HSE06 gives AlSb (Pbam) a calculated E_gap of 1.57 eV. When AlSb (phase not stated) is measured, the band gap is 1.6 eV (indirect, conduction minimum near X).
r2SCAN predicts that the (110) facet of WCo6Ga (Fm-3m, cubic) has a surface energy per unit area of 2.48 J/m^2.
r²SCANh gives Ca23HfSn4O32 (Amm2) a volume of 14.3 Å3/atom.
r2SCAN predicts that Heusler Cu2ZrAl (Fm-3m, cubic) has a G of 55 GPa and an elastic modulus of 147 GPa.